Simulation summary

r2SCAN+rVV10 gives FePdSnGeS₄ (Pc) a density ρ of 5.62 g/cc, an energy relative to the most stable decomposition products of 64 meV atom⁻¹ and a cohesive energy per atom of 4.12 eV per atom.

DFT (r2SCAN) predicts that NdMnGe (P4/nmm) has a compression modulus of 76 GPa.

DFT (r2SCAN) gives CrNb₁₁N₆ (Cm) a G of 128 GPa and a Young's modulus (Y) of 328 GPa.

DFT (r2SCAN) gives YSc(BO₃)₂ (R3̄) a net magnetic moment μ of 0.00 Bohr magnetons per atom.